First-principles data

Within DD-PBE0 on HSE06 geometries, a silicon monovacancy (V(Si)) in alpha-quartz SiO2 (-3 charge state, S = 1/2, symmetry close to C1) (remark: HSE06, which gave the structure, may spread the hole too far) is found to have a net spin on all the O atoms of 0.99 electrons and a net spin on all the Si atoms of 0.01 electrons.
The reaction C=C + HF → C(F)-CH of one molecule with one C=C bond in a-C:H with 36 at.% H (modeled as C96H54) (on average for 3 bonds taken as representative) was studied in r2SCAN on r2SCAN+rVV10 geometries (remark: the same calculation in r2SCAN+rVV10 missed its lab check on reaction energies; the glass is a bond-switching model), where its reaction energy (from the free gas and the empty glass, negative if favourable) equals 0.28 eV.